AlGaAsSb [Cc]
functional: WC
remark: doubtful: it includes the strain energy of another functional's geometry
ΔH_mix relative to Al2AsSb (I-42d) and Ga2AsSb (I-42d): 3.333 meV per atom